Simulation summary

N on O's site in amorphous In-Zn oxide (In:Zn = 1:3), at an O site originally bonded to Zn at 1.93 Å, Zn at 1.96 Å, In at 2.17 Å, Zn at 2.19 Å / DD-PBE0 (remark: a learned potential made the glass; not checked against measurements, and a related check on crystals missed; one site in one model) / (+/-) level's depth below the conduction band minimum 0.74 eV / (+/-) level relative to the valence band maximum 2.04 eV
N_O in amorphous In-Ga-Zn-O (In:Ga:Zn = 1:1:2), 3-fold O site, pre-defect distances 1.92/1.95 Å to Zn and 2.11 Å to In / HSE06 (remark: a learned potential made the glass; not checked against measurements, and a related check on crystals missed; the RPA puts such levels lower in energy; one site in one model; includes a lasting rearrangement of the glass) / (+/-) level's depth below the conduction band minimum 0.47 eV
F on O's site in amorphous In-Ga oxide (In:Ga = 1:1), at an O site originally bonded to Ga at 2.02 Å, In at 2.09 Å, In at 2.17 Å, In at 2.33 Å / r2SCAN (remark: a learned potential made the glass; not checked against measurements; one site in one model; the ion has left its site, so it's more like an interstitial near a neutral vacancy) / (+/-) level's depth below the conduction band minimum -0.39 eV
interstitial hydrogen in amorphous indium gallium zinc oxide (In:Ga:Zn = 2:1:3), structure 1, 162 atoms per cell / DD-PBE0 (remark: a learned potential made the glass; not checked against measurements) / conduction band minimum minus the (+1/-1) transition level from the lowest formation energy over sites in each charge state (only the hydride included for -1) -0.72 eV / (+1/-1) charge transition level below the conduction band minimum, between the most stable site of each charge state -0.58 eV
F_O defect in amorphous InGaZnO4 with a low mass density of 5.53 g cm⁻³, fourfold-coordinated O site, originally 1.86 Å from Ga, 1.94 Å from Zn, 2.32 and 2.40 Å from two In / DD-PBE0 (remark: a learned potential made the glass; not checked against measurements; one site in one model) / (+/-) level's depth below the conduction band minimum -0.11 eV
an interstitial O2 molecule in amorphous In-Ga-Zn oxide (In:Ga:Zn = 2:3:1), at a site beside a void where it rests at charge 0 as a triplet O2 molecule, with O bonded to no metal, and O bonded to Zn at 2.21 Å / HSE06 (remark: a learned potential made the glass; not checked against measurements, and a related check on crystals missed; one site in one model) / (0/2-) level's depth below the conduction band minimum 0.88 eV / (0/-) level's depth below the conduction band minimum 1.25 eV / (-/2-) level's depth below the conduction band minimum 0.51 eV
interstitial oxygen in amorphous indium gallium zinc oxide (In:Ga:Zn = 1:3:2), at a site where it rests at charge 0 as a peroxide ion, with O bonded to Zn at 2.06 Å, In at 2.16 Å, Zn at 2.17 Å, and O bonded to Zn at 1.94 Å, Zn at 1.99 Å / r2SCAN (remark: a learned potential made the glass; not checked against measurements, and a related check on crystals missed; a single hole may be bound too weakly; one site in one model) / (0/-) level's depth below the conduction band minimum 1.14 eV / (-/2-) level's depth below the conduction band minimum 1.05 eV / (0/-) level relative to the valence band maximum 0.48 eV / (-/2-) level relative to the valence band maximum 0.57 eV
F_O in amorphous In-Ga-Zn-O (In:Ga:Zn = 5:1:3), oxygen position formerly bound to one zinc (2.06 Å) and three indium atoms (2.09, 2.12, 2.46 Å) / HSE06 (relaxed in HSE06) (remark: a learned potential made the glass; not checked against measurements; one site in one model) / (+/-) level's depth below the conduction band minimum -0.85 eV
interstitial O2 molecule in a-InGaO with In:Ga = 2:1, at a site beside a void where it rests at charge 0 as a triplet O2 molecule, with O bonded to Ga at 2.33 Å, and O bonded to In at 2.41 Å / HSE06 (remark: a learned potential made the glass; not checked against measurements, and a related check on crystals missed; one site in one model) / (0/-) level's depth below the conduction band minimum 1.25 eV
Cl_O in amorphous In-Ga-Zn-O (In:Ga:Zn = 3:2:1), 3-fold O site, pre-defect distances 1.86/1.95 Å to Ga and 2.15 Å to In / DD-PBE0 (remark: a learned potential made the glass; not checked against measurements; one site in one model; includes a lasting rearrangement of the glass) / (+/-) level's depth below the conduction band minimum -0.84 eV
interstitial H in amorphous In-Zn-O with an In/Zn atomic ratio of 2/1, structure 5, 168 atoms per cell / r2SCAN (remark: a learned potential made the glass; not checked against measurements; the RPA puts such levels lower in energy) / conduction band minimum minus the (+1/-1) transition level from the lowest formation energy over sites in each charge state (only the hydride included for -1) -1.25 eV
N_O in amorphous In-Ga-Zn-O (In:Ga:Zn = 1:4:1), at the oxygen site whose three bonds to gallium measured 1.85, 1.91 and 2.01 Å before defect formation / HSE06 (relaxed in HSE06) (remark: a learned potential made the glass; not checked against measurements, and a related check on crystals missed; the RPA puts such levels lower in energy; one site in one model) / (+/-) level's depth below the conduction band minimum 0.66 eV